DFT (r2SCAN) predicts that cubic Pd7Ag (space group Fm-3m) has a minimum optical phonon frequency ω_min at the Γ point (imaginary modes negative) of 93.10 1/cm.

BLYP gives cubic Ca3GeO5 (space group P-43m) (remark: without LO-TO splitting) a highest optical phonon frequency at Γ of 719 1/cm.

vdW-DF-cx gives monoclinic Hf2SnPtSe8 (space group P2/m) (-1.2% axial strain in the [100] direction) an electronic DOS in a window of about ±0.4 eV centered on the Fermi energy of 0.272 states/eV per atom.

DFT-PBEsol gives tetragonal VGaRu2 (space group P4/mmm) an electronic DOS in a window of about ±0.2 eV centered on the Fermi energy of 0.440 states/eV per atom and an average Fermi velocity of 3.575 10⁵ m/s.